Computed values

[BEEF-vdW + harmonic transition-state theory on rescaled rev-vdW-DF2 geometries and vibrations] P diffusion into the Si/Ti-terminated Ti5Si3(0001) surface, P areal density 2.1 nm⁻², from the energetically preferred site in the top 2.15 Å to that 2.15–4.3 Å below the surface (remark: not checked against measurements): log10 of the rate constant in s⁻¹ (200 °C) = -23.5, log10 of the rate constant in s⁻¹ (300 °C) = -17.1, log10 of the rate constant in s⁻¹ (400 °C) = -12.7
[BEEF-vdW + harmonic transition-state theory on rescaled rev-vdW-DF2 geometries and vibrations] inward migration of atomic fluorine at the (0001) surface of ruthenium, the most weakly bound atom of an adsorbed layer of 5.2 F atoms/nm² (3 per cell), with the others left on the surface, from its most stable site on the surface to that 2.15 to 4.3 Å deep (remark: not checked against measurements; the saddle leads to a state with a displaced host atom; the saddle leads to a state with another adatom moved): log10 of the rate constant in s⁻¹ (200 °C) = -68.6, log10 of the rate constant in s⁻¹ (300 °C) = -54.7, log10 of the rate constant in s⁻¹ (400 °C) = -44.8
[rev-vdW-DF2 + harmonic transition-state theory] diffusion of subsurface O toward the Al/Co-terminated CoAl(110) surface, least strongly bound atom of the O adlayer (4.4 nm⁻², 3 per cell), from its lowest-energy site within 2.15 Å below the surface to its lowest-energy adsorption site, other adatoms remaining on the surface (remark: not checked against measurements; a lower route may have been missed; the saddle leads to a state with another adatom moved): log10 of the rate constant in s⁻¹ (200 °C) = 6.9, log10 of the rate constant in s⁻¹ (300 °C) = 8.0, log10 of the rate constant in s⁻¹ (400 °C) = 8.7
[BEEF-vdW + harmonic transition-state theory on rescaled rev-vdW-DF2 geometries and vibrations] outward diffusion of N at the Si-terminated PtSi(011) surface, axes b < a < c, 1.3 N atoms/nm², from its most stable site 2.37 to 4.73 Å deep to that up to 2.37 Å deep (remark: not checked against measurements): log10 of the rate constant in s⁻¹ (200 °C) = 4.0, log10 of the rate constant in s⁻¹ (300 °C) = 5.6, log10 of the rate constant in s⁻¹ (400 °C) = 6.7
[BEEF-vdW + harmonic transition-state theory on rescaled rev-vdW-DF2 geometries and vibrations] O diffusion toward the bulk at the Si-terminated ZrSi2(021) surface, with c < a < b, 9.8 oxygen atoms per square nanometre adsorbed (6 per cell), the most weakly bound one diffusing in from its most stable surface site to its most stable site up to 2.58 Å deep, the others staying on the surface (remark: not checked against measurements; magnetic, but relaxed without spin): log10 of the rate constant in s⁻¹ (200 °C) = 4.2, log10 of the rate constant in s⁻¹ (300 °C) = 5.8, log10 of the rate constant in s⁻¹ (400 °C) = 6.9
[transition-state theory on r2SCAN+rVV10] amorphous SiOₓ with x = 1.75 (modelled as Si40O70), reaction Si-Si + NH3 → Si-NH2 + H-Si of one molecule with one Si-Si bond, at one 2.32 Å bond picked as typical, with the attacked Si bonded to 3 O and 1 Si, and the leaving Si to 2 O and 2 Si at angles of 106°, 106° and 117° to the bond (remark: not checked against measurements; the glass is a bond-switching model; other bonds change too; may be several orders of magnitude too high; includes the molecule's move from another atom, where it may react more easily; the search may have missed a lower form; no tunnelling or back reaction): log10 of the rate constant in s⁻¹ (once the molecule is beside the bond, 25 °C) = -36.0
[transition-state theory on r2SCAN+rVV10] amorphous SiC:H with a hydrogen content of 42 at.% (simulation cell Si40C44H60), reaction Si-H + HBr → Si-Br + H2 of one molecule with one Si-H bond, cleavage of one typical 1.49 Å bond between the attacked Si (bonded to 2 H, 2 C) and H (bonded to 1 Si) (remark: not checked against measurements; the glass is a bond-switching model; may be several orders of magnitude too high; no tunnelling or back reaction): log10 of the rate constant in s⁻¹ (once the molecule is beside the bond, 25 °C) = -6.1, log10 of the rate per bond in s⁻¹ (in equilibrium with the gas at 1 bar, 25 °C) = -20.8
[BEEF-vdW + harmonic transition-state theory on rescaled rev-vdW-DF2 geometries and vibrations] outward diffusion of H at the Al-terminated γ-TiAl(110) surface, indices of the four-atom cell, the most weakly bound atom of an adsorbed layer of 10.2 H atoms/nm² (7 per cell), with the others left on the surface, from its most stable site 2.15 to 5 Å deep to that up to 2.15 Å deep, no tunneling (remark: not checked against measurements): log10 of the rate constant in s⁻¹ (200 °C) = 6.6, log10 of the rate constant in s⁻¹ (300 °C) = 7.7, log10 of the rate constant in s⁻¹ (400 °C) = 8.4